DFT results

reaction Mo((CH3)3CN)2(N(CH3)2)2(g) + 8 H2O(g) → Mo(s) + 2 CH3C(CH2)CH3(g) + 4 CO2(g) + 15 H2(g) + 2 N2(g); ωB97M-V with measured sublimation enthalpies (remark: this method missed its lab check); reaction enthalpy at 298 K: 4.20 eV
reaction Ru(Me-amd)2(CO)2(g) + 4 Zn(C2H5)2(g) → Ru(s) + 4 Zn(g) + 10 C2H4(g) + 4 HCN(g) + 2 CO(g) + 7 H2(g), Me-amd: N,N'-dimethylacetamidinate; CCSD(T) with measured sublimation enthalpies; reaction enthalpy at 298 K: 15.53 eV